Calculated properties

Compound & Symmetry & System & Method & Remark & Result \\
\hline
BaO$_{6}$Ta$_{2}$ & P-31m & Ru dopant on a Ta site (RuTa), doped with 16.7% ruthenium & PBEsol & - & computed HOMO-LUMO energy gap ΔE$_{HL}$ 1.011 eV \\
Ga$_{2}$SSe & P-6m2 & Ge dopant on a Ga site (GeGa) (site 2 of 4), 1 in every 24 substituted & HSE06+D3(BJ) & - & computed HOMO-LUMO energy gap ΔE$_{HL}$ 0.202 eV; max. atomic spin moment m$_{s}$ 0.169 μ_B \\
chalcopyrite CuGaSe$_{2}$ & I-42d & Mo dopant on a Ga site (MoGa), doped with 25% molybdenum & PBEsol & - & computed HOMO-LUMO energy gap ΔE$_{HL}$ 0.000 eV \\
Al$_{6}$As$_{5}$GaP$_{2}$ & Imm2 & neutral Al self-interstitial (Al$_{i}$), simulation box of 28 atoms & r2SCAN+SOC & - & computed HOMO-LUMO energy gap ΔE$_{HL}$ 0.000 eV \\
Ga$_{6}$PSb$_{5}$ & P3m1 & neutral Sb vacancy (VSb) (site 2 of 5), simulation box of 36 atoms & r2SCAN & - & computed HOMO-LUMO energy gap ΔE$_{HL}$ 0.000 eV \\
Au$_{3}$C$_{6}$KN$_{6}$Ni & P312 & neutral N-on-C antisite defect (NC), simulation box of 34 atoms & DD-r2SCANH & - & computed HOMO-LUMO energy gap ΔE$_{HL}$ 2.021 eV; M$_{tot}$ per cell 3 μ_B; max. atomic spin moment m$_{s}$ 1.765 μ_B \\
K2PtC6N6 & P-31m & Ga substituting for C, 1 in 18 & HSE06 & - & computed HOMO-LUMO energy gap ΔE$_{HL}$ 2.598 eV; M$_{tot}$ per cell 1 μ_B; max. atomic spin moment m$_{s}$ 0.597 μ_B \\
InN$_{8}$Sc$_{7}$ & P4/mmm & Y dopant on a Sc site (YSc) (site 1 of 4), doped with 14.3% yttrium & PBEsol & - & computed HOMO-LUMO energy gap ΔE$_{HL}$ 0.000 eV \\
In7Al28As13SSb21 & R3 & - & PBEsol & - & computed HOMO-LUMO energy gap ΔE$_{HL}$ 0.000 eV \\
Ba$_{3}$Hf$_{2}$O$_{7}$ & I4/mmm & vanadium dopant on a Hf site, 1 in every 4 substituted & HSE06 & - & computed HOMO-LUMO energy gap ΔE$_{HL}$ 2.929 eV; max. atomic spin moment m$_{s}$ 0.986 μ_B \\
Ga4Al2P3Sb3 & P3m1 & Si substituting for Ga (site 2 of 4), 1 in 12 & r2SCAN & - & computed HOMO-LUMO energy gap ΔE$_{HL}$ 0.000 eV \\
CoCr$_{2}$GaO$_{6}$ & R3 & - & HSE06 & - & computed HOMO-LUMO energy gap ΔE$_{HL}$ 2.790 eV; max. atomic spin moment m$_{s}$ 2.884 μ_B \\
rhombohedral LiNbO$_{3}$ & R3c & Pt dopant on a Li site (PtLi), 1 in every 14 substituted & HSE06 & - & computed HOMO-LUMO energy gap ΔE$_{HL}$ 1.492 eV; M$_{tot}$ per cell 1 μ_B; max. atomic spin moment m$_{s}$ 0.692 μ_B \\
AlIn$_{4}$PSb$_{4}$ & Cm & neutral Al-on-In antisite defect (AlIn) (site 4 of 4), simulation box of 30 atoms & PBEsol & - & computed HOMO-LUMO energy gap ΔE$_{HL}$ 0.025 eV \\
CdHgSSe & P3m1 & Al dopant on a Hg site (AlHg) (next to 1 S and 3 Se), doped with 25% aluminum & PBEsol & - & computed HOMO-LUMO energy gap ΔE$_{HL}$ 0.000 eV \\
cubic perovskite BaO$_{3}$Zr & - & Gd dopant on a Ba site (GdBa), doped with 25% gadolinium & RS-DDH & - & computed HOMO-LUMO energy gap ΔE$_{HL}$ 0.000 eV \\
S$_{4}$Se$_{2}$Sn$_{3}$ & P3m1 & Sb dopant on a Se site (SbSe) (site 1 of 2), doped with 12.5% antimony & LDA & - & computed HOMO-LUMO energy gap ΔE$_{HL}$ 0.000 eV \\
As$_{3}$Cd$_{2}$SbSn$_{2}$ & C2 & - & LDA & - & computed HOMO-LUMO energy gap ΔE$_{HL}$ 0.000 eV \\
AlAs$_{6}$In$_{5}$ & C2 & neutral As-on-In antisite defect (AsIn) (site 4 of 5), simulation box of 36 atoms & PBEsol & - & computed HOMO-LUMO energy gap ΔE$_{HL}$ 0.000 eV \\
AsCdSbSn & Cc & Ag dopant on a Cd site (AgCd), 1 in every 8 substituted & HSE06 & - & computed HOMO-LUMO energy gap ΔE$_{HL}$ 0.000 eV \\
I$_{2}$O$_{15}$S$_{4}$ & P1 & Se dopant on an I site (SeI) (site 1 of 2), doped with 16.7% selenium & HSE06+D3(BJ) & - & computed HOMO-LUMO energy gap ΔE$_{HL}$ 2.163 eV; M$_{tot}$ per cell 1 μ_B \\
Al$_{3}$As$_{8}$In$_{5}$ & Cm & Ge dopant on an Al site (GeAl) (site 2 of 3), 1 in every 6 substituted & MS1 & - & computed HOMO-LUMO energy gap ΔE$_{HL}$ 0.000 eV \\
cristobalite-type GeO$_{2}$ & P4$_{1}$2$_{1}$2 & In dopant on a Ge site (InGe), 1 in every 8 substituted & HSE06 & - & computed HOMO-LUMO energy gap ΔE$_{HL}$ 2.359 eV; M$_{tot}$ per cell 1 μ_B; max. atomic spin moment m$_{s}$ 0.434 μ_B \\
delafossite AgAlO$_{2}$ & R-3m & P dopant on an O site (PO), 1 in every 26 substituted & HSE06 & - & computed HOMO-LUMO energy gap ΔE$_{HL}$ 0.822 eV; M$_{tot}$ per cell 1 μ_B; max. atomic spin moment m$_{s}$ 0.325 μ_B \\
CdIn2Se4 & I41/amd & Pb substituting for In, 1 in 8 & r2SCAN+rVV10 & - & computed HOMO-LUMO energy gap ΔE$_{HL}$ 0.000 eV \\
ScCuHfSe4 & Imma & Co substituting for Cu, 1 in 4 & PBEsol & doubtful: the moment doesn't fit the electron count, so bands are partly filled on this k-mesh & computed HOMO-LUMO energy gap ΔE$_{HL}$ 0.000 eV \\
Ca$_{3}$Cu$_{2}$P$_{4}$Zn$_{2}$ & P-3m1 & neutral Zn-on-Ca antisite defect (ZnCa) (next to 6 Cu and 6 P), simulation box of 33 atoms & HSE06 & - & computed HOMO-LUMO energy gap ΔE$_{HL}$ 0.357 eV \\
Ge$_{4}$Se$_{2}$SnTe$_{3}$ & R3m & Sb dopant on a Se site (SbSe) (site 1 of 2), 1 in every 8 substituted & HSE06 & - & computed HOMO-LUMO energy gap ΔE$_{HL}$ 0.000 eV \\
Ge$_{4}$Si$_{5}$Sn & Cm & neutral Sn-on-Ge antisite defect (SnGe) (next to 2 Ge, 1 Si and 1 Sn), simulation box of 30 atoms & PBEsol & - & computed HOMO-LUMO energy gap ΔE$_{HL}$ 0.164 eV; computed maximum gap around the Fermi energy 0.236 eV \\
BF$_{5}$Ni & C2/c & Cl dopant on a F site (ClF) (site 1 of 3), 1 in every 20 substituted & PBEsol & not the ground state & computed HOMO-LUMO energy gap ΔE$_{HL}$ 0.416 eV \\
Li2LaAlO4 & I-42m & Zn substituting for Li, 1 in 8 & HSE06 & - & computed HOMO-LUMO energy gap ΔE$_{HL}$ 0.000 eV \\
AgAs$_{3}$Ge$_{2}$ & Cc & - & HISS & - & computed HOMO-LUMO energy gap ΔE$_{HL}$ 0.093 eV \\